First-principles data

dried amorphous SiO2, with strained, exposed Si and 1.4 free OH per nm², reaction O-H* + WF6 → O-WF5* + HF (first ligand exchange), calculated in a cell of 1.45 square nanometers
functional: r2SCAN+rVV10
remark: not checked against measurements; may bind too strongly, as part of the slab is held; one patch of a glass that a learned potential made
adsorption energy before reaction (negative if bound): -0.52 eV